First-principles data

Al2NiRu (P4/mmm), biaxially strained by +1.6% in the (001) plane, cell otherwise fixed / MACE-MPA-0 (machine-learned potential) / softest optical mode frequency at q = 0 (negative if unstable) 138.8 cm⁻¹